Task: estimate the r2SCAN0 result for AgCuHgSnTe4 (I-4).
Answer: calculated band gap 1.0 eV

Task: estimate the r2SCAN-L result for C4H6N4O3S2 (P-1) (at a pressure of 2 GPa).
Answer: calculated band gap 3.2 eV

Q: What does hybrid DFT (HSE06) give for As3Pb2Sb3SnZn3 (Cm)?
A: The calculated band gap is 0.0 eV.

Q: What does r2SCAN+rVV10 give for Br8Sn3 (P21/c)?
A: The calculated band gap is 1.4 eV.

Task: estimate the PBEsol+DMFT result for AlCo2Rh2Ti2Zn (P-4m2).
Answer: calculated band gap 0.0 eV

Task: estimate the hybrid DFT (HSE06) result for Nb3W3Zr2 (Immm) (same cell size and shape as Nb3V2W3).
Answer: calculated band gap 0.0 eV

Task: estimate the r2SCAN+SOC result for MgN5Zr4 (Immm) ((001) plane strained biaxially by +3%).
Answer: calculated band gap 0.0 eV

Task: estimate the hybrid DFT (HSE06) result for YScGaN3 (Imm2) (at 7.5 GPa).
Answer: calculated band gap 2.0 eV

Task: estimate the hybrid DFT (HSE06) result for CrRh12Zn3 (P4/mmm).
Answer: calculated band gap 0.0 eV

Task: estimate the hybrid DFT (HSE06) result for Al6Ga2Ir (P-62m).
Answer: calculated band gap 0.0 eV

Q: What does DFT-PBEsol give for Cd2Mg3Te6Zn (P-4m2)?
A: The calculated band gap is 1.5 eV.

Task: estimate the HSE03 result for CuIr3Pt4 (P4/mmm) (same cell size and shape as Co3Pt4Cu).
Answer: calculated band gap 0.0 eV